Relaxed structures from a DFT study of Hf(NMe2)4 adsorbed on 4H-SiC(000-1), with one H on each top C atom

They can include metastable forms and reference structures, such as a clean host or a free molecule. Learned potentials proposed many of the starting structures, and made any amorphous part.

A slab (C56H48HfN4Si48), relaxed in r2SCAN+rVV10 with the first 36 atoms held:
157
Lattice="10.6518 0 0 -5.3259 9.2248 0 0 0 35" pbc="T T F"
H 0 0 5
H 5.326 0 5
H 2.663 1.537 5
H 7.989 1.537 5
H 0 3.075 5
H 5.326 3.075 5
H -2.663 4.612 5
H 2.663 4.612 5
H 0 6.15 5
H 5.326 6.15 5
H -2.663 7.687 5
H 2.663 7.687 5
Si 0 0 6.491
Si 5.326 0 6.491
Si 2.663 1.537 6.491
Si 7.989 1.537 6.491
Si 0 3.075 6.491
Si 5.326 3.075 6.491
Si -2.663 4.612 6.491
Si 2.663 4.612 6.491
Si 0 6.15 6.491
Si 5.326 6.15 6.491
Si -2.663 7.687 6.491
Si 2.663 7.687 6.491
C 3.551 0 7.114
C 8.877 0 7.114
C 0.888 1.537 7.114
C 6.213 1.537 7.114
C -1.775 3.075 7.114
C 3.551 3.075 7.114
C 0.888 4.612 7.114
C 6.213 4.612 7.114
C -1.775 6.15 7.114
C 3.551 6.15 7.114
C -4.438 7.687 7.114
C 0.888 7.687 7.114
Si 3.551 0 9.005
Si 8.877 -0.001 9.005
Si 0.888 1.537 9.005
Si 6.214 1.537 9.004
Si -1.775 3.075 9.005
Si 3.551 3.075 9.005
Si 0.888 4.612 9.004
Si 6.214 4.612 9.005
Si -1.775 6.149 9.005
Si 3.551 6.149 9.005
Si -4.438 7.687 9.004
Si 0.888 7.687 9.005
C 0 -0.001 9.639
C 5.327 0 9.638
C 2.663 1.537 9.64
C 7.989 1.537 9.639
C 0 3.075 9.639
C 5.326 3.074 9.639
C -2.663 4.612 9.64
C 2.663 4.612 9.639
C 0.001 6.149 9.638
C 5.326 6.15 9.639
C -2.664 7.687 9.638
C 2.663 7.687 9.64
Si 5.326 0 11.521
Si 2.664 1.536 11.524
Si 7.989 1.537 11.522
Si 0 3.075 11.522
Si 5.326 3.073 11.522
Si -2.663 4.612 11.523
Si 2.662 4.612 11.522
Si 0.001 6.149 11.521
Si 5.327 6.149 11.522
Si -2.663 7.687 11.521
Si 2.663 7.686 11.523
Si -5.325 9.224 11.522
C -0.887 1.537 12.149
C 4.439 4.611 12.147
C -0.888 7.686 12.144
C 1.775 -0.001 12.154
C 7.102 -0.001 12.153
C 4.439 1.536 12.155
C 1.776 3.074 12.154
C 7.102 3.074 12.154
C -0.887 4.611 12.153
C -3.55 6.149 12.155
C 1.775 6.149 12.155
C 4.438 7.686 12.154
Si -0.888 1.537 14.037
Si 4.44 1.534 14.048
Si 1.777 3.074 14.044
Si 7.102 3.074 14.045
Si -0.887 4.614 14.044
Si 4.439 4.611 14.033
Si 1.773 6.149 14.048
Si -3.549 6.151 14.048
Si -0.888 7.686 14.03
Si 4.438 7.686 14.045
Si -3.549 9.223 14.046
Si 1.774 9.222 14.044
C -0.001 0.001 14.638
C 2.663 1.537 14.643
C 7.991 1.536 14.639
C -0.001 3.073 14.639
C 5.325 3.076 14.638
C -2.663 4.612 14.643
C 2.667 4.611 14.636
C 5.324 6.146 14.636
C -0.004 6.152 14.635
C -2.658 7.688 14.638
C 2.663 7.686 14.644
C -0.001 9.217 14.635
H 10.642 0.015 15.74
H 2.661 1.535 15.745
H 8.004 1.535 15.74
H -0.007 3.061 15.74
H 5.321 3.09 15.739
H -2.659 4.614 15.745
H 2.688 4.608 15.736
H 5.313 6.131 15.737
H -0.033 6.173 15.735
H -2.629 7.698 15.738
H 2.66 7.693 15.746
H 0 9.182 15.735
H 0.954 4.677 17.152
H 6.185 7.696 17.18
H 6.236 1.45 17.257
H 4.507 1.321 17.579
H 1.656 6.2 17.702
H 7.034 6.255 17.739
H 1.659 0.715 17.94
H -1.397 4.103 17.89
C 5.495 1.212 18.034
C 1.033 5.357 18.011
C -3.971 7.243 18.049
H 2.46 9.008 18.321
N -0.265 5.813 18.445
N -2.873 8.057 18.516
N 0.354 9.102 18.552
C 2.024 0.182 18.832
H 5.596 1.977 18.822
C -1.146 4.709 18.775
H 1.562 4.81 18.81
H 5.915 7.105 18.828
Hf -0.961 7.622 19.048
C 1.685 8.925 19.101
H 2.852 0.773 19.244
H -2.091 5.075 19.199
H -0.697 4.038 19.523
H 1.214 0.192 19.578
H 1.794 7.934 19.558
H 7.24 0.445 19.879
H 0.666 6.062 21.099
N -0.928 7.43 21.085
H -2.53 8.739 21.456
C 0.036 6.62 21.797
C -1.797 8.137 21.999
H 0.696 7.227 22.437
H -0.459 5.886 22.453
H -2.359 7.445 22.645
H -1.236 8.813 22.663

A slab (C56H48HfN4Si48), relaxed in r2SCAN+rVV10 with the first 36 atoms held:
157
Lattice="10.6518 0 0 -5.3259 9.2248 0 0 0 35" pbc="T T F"
H 0 0 5
H 5.326 0 5
H 2.663 1.537 5
H 7.989 1.537 5
H 0 3.075 5
H 5.326 3.075 5
H -2.663 4.612 5
H 2.663 4.612 5
H 0 6.15 5
H 5.326 6.15 5
H -2.663 7.687 5
H 2.663 7.687 5
Si 0 0 6.491
Si 5.326 0 6.491
Si 2.663 1.537 6.491
Si 7.989 1.537 6.491
Si 0 3.075 6.491
Si 5.326 3.075 6.491
Si -2.663 4.612 6.491
Si 2.663 4.612 6.491
Si 0 6.15 6.491
Si 5.326 6.15 6.491
Si -2.663 7.687 6.491
Si 2.663 7.687 6.491
C 3.551 0 7.114
C 8.877 0 7.114
C 0.888 1.537 7.114
C 6.213 1.537 7.114
C -1.775 3.075 7.114
C 3.551 3.075 7.114
C 0.888 4.612 7.114
C 6.213 4.612 7.114
C -1.775 6.15 7.114
C 3.551 6.15 7.114
C -4.438 7.687 7.114
C 0.888 7.687 7.114
Si 3.551 -0.001 9.005
Si 8.877 0 9.005
Si 0.888 1.537 9.005
Si 6.214 1.537 9.005
Si -1.775 3.075 9.005
Si 3.551 3.075 9.005
Si 0.888 4.612 9.005
Si 6.214 4.612 9.005
Si -1.775 6.149 9.005
Si 3.551 6.15 9.005
Si -4.438 7.687 9.005
Si 0.888 7.687 9.005
C 0 -0.001 9.639
C 5.326 -0.001 9.64
C 2.664 1.537 9.638
C 7.989 1.537 9.639
C 0 3.075 9.639
C 5.326 3.075 9.64
C -2.662 4.612 9.639
C 2.664 4.612 9.639
C 0 6.149 9.64
C 5.326 6.15 9.64
C -2.662 7.687 9.639
C 2.664 7.687 9.64
Si 0 -0.001 11.523
Si 5.326 -0.001 11.523
Si 2.665 1.537 11.521
Si 7.989 1.537 11.522
Si 0 3.075 11.522
Si 5.326 3.075 11.524
Si -2.662 4.612 11.523
Si 2.664 4.612 11.522
Si 0 6.149 11.524
Si 5.327 6.149 11.524
Si -2.662 7.686 11.523
Si 2.665 7.686 11.523
C 1.777 3.074 12.149
C 1.776 0 12.15
C -0.887 1.538 12.15
C 4.439 1.537 12.155
C 7.101 3.074 12.153
C -0.887 4.612 12.155
C 4.439 4.612 12.154
C -3.549 6.149 12.153
C 1.777 6.149 12.153
C -0.887 7.687 12.156
C 4.44 7.687 12.157
C 1.776 9.223 12.151
Si 1.776 0 14.039
Si -0.886 1.538 14.039
Si 4.439 1.538 14.048
Si 1.777 3.074 14.038
Si 7.101 3.074 14.045
Si -0.887 4.611 14.047
Si 4.44 4.613 14.046
Si -3.55 6.148 14.043
Si 1.777 6.149 14.043
Si -0.888 7.687 14.048
Si 1.776 9.222 14.041
Si 4.441 7.686 14.051
C 0.002 0.004 14.637
C 5.328 -0.001 14.644
C 2.663 1.537 14.64
C 7.99 1.534 14.633
C 0.004 3.074 14.636
C 5.327 3.076 14.644
C -2.663 4.61 14.644
C 2.662 4.61 14.637
C 0.002 6.149 14.641
C 5.33 6.148 14.644
C -2.665 7.688 14.638
C 2.664 7.686 14.644
H 0.01 0.02 15.737
H 5.333 -0.001 15.746
H 2.657 1.537 15.742
H 7.989 1.52 15.732
H 0.017 3.073 15.737
H 5.328 3.085 15.746
H 2.654 4.601 15.738
H 7.972 4.597 15.747
H 0.012 6.147 15.742
H 5.358 6.133 15.745
H -2.68 7.698 15.737
H 2.657 7.688 15.746
H 9.032 2.698 17.218
H 3.836 5.623 17.35
H 4.956 7.798 17.295
H -1.94 6.179 17.39
H 6.598 1.984 17.502
H -1.449 7.811 17.86
H -0.349 6.439 18.111
C -1.404 6.752 18.162
C -1.665 3.038 18.263
C 5.339 7.605 18.308
H -0.964 3.871 18.369
C 4.221 5.501 18.374
H -4.352 8.118 18.407
C 6.714 2.339 18.537
N 7.649 3.44 18.643
H 4.322 4.427 18.558
N 5.482 6.188 18.561
H 9.354 2.21 18.889
H 5.722 2.63 18.897
H 4.629 8.075 19.009
H 7.037 1.477 19.143
H 3.445 5.882 19.059
Hf 7.098 5.255 19.407
N -1.978 6.525 19.472
H -1.302 8.325 20.349
C -1.279 7.237 20.515
H -0.221 6.941 20.568
N 6.509 4.873 21.312
H 5.201 6.513 21.418
H 7.659 3.131 21.534
H -1.738 7.032 21.483
C 5.542 5.677 22.033
C 6.949 3.739 22.099
H 4.658 5.087 22.32
H 6.104 3.094 22.386
H 7.441 4.058 23.03
H 5.97 6.089 22.959

A slab (C56H48HfN4Si48), relaxed in r2SCAN+rVV10 with the first 36 atoms held:
157
Lattice="10.6518 0 0 -5.3259 9.2248 0 0 0 35" pbc="T T F"
H 0 0 5
H 5.326 0 5
H 2.663 1.537 5
H 7.989 1.537 5
H 0 3.075 5
H 5.326 3.075 5
H -2.663 4.612 5
H 2.663 4.612 5
H 0 6.15 5
H 5.326 6.15 5
H -2.663 7.687 5
H 2.663 7.687 5
Si 0 0 6.491
Si 5.326 0 6.491
Si 2.663 1.537 6.491
Si 7.989 1.537 6.491
Si 0 3.075 6.491
Si 5.326 3.075 6.491
Si -2.663 4.612 6.491
Si 2.663 4.612 6.491
Si 0 6.15 6.491
Si 5.326 6.15 6.491
Si -2.663 7.687 6.491
Si 2.663 7.687 6.491
C 3.551 0 7.114
C 8.877 0 7.114
C 0.888 1.537 7.114
C 6.213 1.537 7.114
C -1.775 3.075 7.114
C 3.551 3.075 7.114
C 0.888 4.612 7.114
C 6.213 4.612 7.114
C -1.775 6.15 7.114
C 3.551 6.15 7.114
C -4.438 7.687 7.114
C 0.888 7.687 7.114
Si 3.551 0 9.005
Si 8.877 0 9.005
Si 0.888 1.537 9.005
Si 6.214 1.537 9.005
Si -1.775 3.075 9.005
Si 3.551 3.075 9.005
Si 0.888 4.612 9.005
Si 6.213 4.612 9.005
Si -1.775 6.15 9.005
Si 3.551 6.15 9.005
Si -4.438 7.687 9.005
Si 0.888 7.687 9.005
C 0 0 9.639
C 5.326 0 9.64
C 2.663 1.538 9.64
C 7.989 1.538 9.639
C 0 3.075 9.639
C 5.326 3.074 9.64
C -2.663 4.612 9.639
C 2.663 4.612 9.638
C 0 6.15 9.638
C 5.326 6.15 9.639
C -2.663 7.687 9.639
C 2.663 7.688 9.638
Si 0 0 11.522
Si 5.326 0 11.524
Si 2.663 1.538 11.523
Si 7.989 1.537 11.523
Si 0 3.075 11.523
Si 5.326 3.074 11.523
Si -2.664 4.613 11.523
Si 2.663 4.612 11.521
Si 5.327 6.15 11.523
Si 0 6.15 11.521
Si -2.663 7.687 11.523
Si 2.664 7.688 11.521
C 1.777 6.15 12.148
C 1.775 0 12.151
C 7.102 0 12.153
C -0.888 1.537 12.154
C 4.438 1.537 12.157
C 1.776 3.075 12.153
C 7.102 3.075 12.154
C -0.888 4.613 12.15
C 4.439 4.612 12.15
C -3.551 6.15 12.156
C -0.888 7.686 12.152
C 4.438 7.687 12.152
Si 1.776 0 14.042
Si 7.101 -0.001 14.044
Si -0.887 1.536 14.045
Si 1.776 3.075 14.045
Si 7.102 3.075 14.045
Si -0.888 4.613 14.039
Si 4.439 4.612 14.039
Si -3.55 6.152 14.05
Si 1.778 6.15 14.037
Si -0.888 7.686 14.043
Si 4.438 7.687 14.042
Si 4.437 1.537 14.05
C 2.66 1.537 14.645
C 7.989 1.537 14.643
C -0.002 3.076 14.635
C 5.326 3.076 14.641
C -2.662 4.613 14.643
C 2.665 4.614 14.636
C 0.005 6.148 14.633
C 5.323 6.149 14.638
C -2.662 7.691 14.642
C 2.663 7.687 14.639
C -5.325 9.223 14.64
C 0 9.221 14.639
H 2.636 1.529 15.747
H 7.989 1.538 15.745
H -0.013 3.086 15.734
H 5.327 3.087 15.742
H -2.659 4.608 15.745
H 2.672 4.623 15.737
H 0.021 6.144 15.733
H 5.31 6.146 15.739
H -2.664 7.719 15.743
H 2.662 7.684 15.741
H -5.314 9.215 15.741
H 0.004 9.204 15.739
H -1.484 6.448 17.225
H 1.546 3.34 17.268
H 4.387 1.31 17.405
H -0.274 1.596 17.419
H 6.723 6.569 17.399
H 6.044 0.918 17.885
C 5.143 1.476 18.188
H 5.396 2.549 18.161
C -1.402 6.87 18.237
C 1.802 3.086 18.307
H -0.482 7.459 18.282
H 2.871 3.272 18.441
C -3.779 6.926 18.429
C 0.059 1.454 18.458
N 1.474 1.712 18.623
N -2.552 7.683 18.565
H -0.188 0.426 18.742
H 6.001 7.533 18.696
H -1.293 6.018 18.929
H 1.256 3.791 18.954
H -0.549 2.122 19.089
H 6.868 6.041 19.086
Hf 2.763 0.326 19.402
N 4.646 1.065 19.484
H 6.532 0.733 20.376
C 5.6 1.293 20.543
H 5.872 2.357 20.62
N 2.12 0.008 21.302
H -2.461 7.273 21.422
H 5.181 0.98 21.5
H 1.21 1.888 21.511
C -3.015 7.994 22.028
C 1.364 0.969 22.08
H -3.976 7.534 22.305
H 0.375 0.575 22.36
H 1.882 1.232 23.015
H -2.454 8.154 22.96

A slab (C56H48HfN4Si48), relaxed in r2SCAN+rVV10 with the first 36 atoms held:
157
Lattice="10.6518 0 0 -5.3259 9.2248 0 0 0 35" pbc="T T F"
H 0 0 5
H 5.326 0 5
H 2.663 1.537 5
H 7.989 1.537 5
H 0 3.075 5
H 5.326 3.075 5
H -2.663 4.612 5
H 2.663 4.612 5
H 0 6.15 5
H 5.326 6.15 5
H -2.663 7.687 5
H 2.663 7.687 5
Si 0 0 6.491
Si 5.326 0 6.491
Si 2.663 1.537 6.491
Si 7.989 1.537 6.491
Si 0 3.075 6.491
Si 5.326 3.075 6.491
Si -2.663 4.612 6.491
Si 2.663 4.612 6.491
Si 0 6.15 6.491
Si 5.326 6.15 6.491
Si -2.663 7.687 6.491
Si 2.663 7.687 6.491
C 3.551 0 7.114
C 8.877 0 7.114
C 0.888 1.537 7.114
C 6.213 1.537 7.114
C -1.775 3.075 7.114
C 3.551 3.075 7.114
C 0.888 4.612 7.114
C 6.213 4.612 7.114
C -1.775 6.15 7.114
C 3.551 6.15 7.114
C -4.438 7.687 7.114
C 0.888 7.687 7.114
Si 3.551 0 9.005
Si 8.877 -0.001 9.004
Si 0.888 1.537 9.005
Si 6.214 1.537 9.005
Si -1.775 3.075 9.005
Si 3.551 3.075 9.004
Si 0.888 4.612 9.005
Si 6.214 4.612 9.005
Si -1.775 6.15 9.004
Si 3.551 6.149 9.005
Si -4.438 7.687 9.005
Si 0.888 7.687 9.005
C 0 0 9.639
C 5.326 0 9.64
C 2.664 1.538 9.639
C 7.99 1.536 9.638
C 0 3.074 9.64
C 5.325 3.075 9.639
C -2.662 4.613 9.639
C 2.663 4.612 9.639
C 0 6.149 9.639
C 5.327 6.149 9.64
C -2.662 7.686 9.639
C 2.664 7.687 9.639
Si 0 0 11.522
Si 5.326 0 11.524
Si 2.664 1.538 11.522
Si 7.99 1.536 11.521
Si 0 3.074 11.524
Si 5.326 3.074 11.522
Si -2.662 4.612 11.522
Si 2.664 4.611 11.522
Si 0 6.149 11.522
Si 5.327 6.149 11.524
Si -2.663 7.686 11.522
Si 2.664 7.687 11.523
C 1.776 0 12.147
C 7.102 3.074 12.144
C 7.102 -0.001 12.155
C -0.887 1.537 12.156
C 4.439 1.537 12.156
C 1.776 3.075 12.155
C -0.887 4.612 12.154
C 4.438 4.612 12.153
C -3.55 6.149 12.156
C 1.776 6.149 12.15
C -0.887 7.687 12.154
C 4.439 7.687 12.155
Si 1.776 0 14.033
Si 7.102 0.001 14.046
Si 4.44 1.54 14.049
Si 9.763 1.537 14.049
Si 1.775 3.074 14.046
Si 7.102 3.074 14.031
Si -0.889 4.61 14.046
Si 4.441 4.611 14.045
Si -3.549 6.146 14.05
Si 1.776 6.149 14.038
Si -0.887 7.687 14.045
Si 4.44 7.686 14.046
C 5.327 -0.001 14.644
C 2.662 1.534 14.638
C 7.986 1.54 14.639
C 0.001 3.074 14.645
C 5.332 3.077 14.636
C 2.663 4.613 14.64
C 7.989 4.606 14.637
C 0.002 6.149 14.64
C 5.326 6.149 14.645
C -2.664 7.69 14.637
C 2.662 7.684 14.639
C -5.321 9.224 14.637
H 2.65 1.522 15.739
H 7.963 1.559 15.74
H -0.003 3.077 15.746
H 5.363 3.095 15.736
H 2.658 4.625 15.741
H 7.985 4.568 15.736
H 0.014 6.149 15.742
H 5.322 6.143 15.747
H -2.671 7.709 15.737
H 2.654 7.669 15.74
H -5.301 9.221 15.737
H 0.003 9.222 15.746
H 3.594 3.081 17.244
H -1.898 6.155 17.179
H 3.572 9.173 17.162
H 4.574 1.65 17.561
H 9.709 1.402 17.744
H 7.073 5.966 17.688
H -0.216 4.43 17.927
H 1.218 8.725 17.907
C 9.033 0.596 18.039
C 4.172 2.557 18.02
C -2.542 5.863 18.02
H 4.259 5.255 18.297
N -2.273 4.512 18.448
N 7.772 1.127 18.502
N 5.232 3.387 18.539
C 6.822 0.073 18.805
H 3.459 2.258 18.806
C -0.879 4.324 18.8
H -2.365 6.592 18.829
H 4.206 9.22 18.816
Hf 7.171 2.99 19.04
C 4.713 4.629 19.081
H 5.895 0.487 19.223
H -0.711 3.323 19.218
H 5.512 5.223 19.542
H 1.895 8.585 19.543
H -0.548 5.049 19.561
H 3.949 4.455 19.854
N 7.328 3.085 21.078
H 7.567 5.173 21.106
H 7.159 1.022 21.438
C 7.464 4.333 21.799
C 7.247 1.963 21.986
H -2.297 4.33 22.446
H 6.596 4.535 22.446
H 8.144 1.89 22.621
H 6.381 2.039 22.661
